First-principles data

ωB97X gives cubic P4 Sn3 (space group P-43m) a calculated smallest valence-to-conduction band gap at the same k-point of 5.584 eV.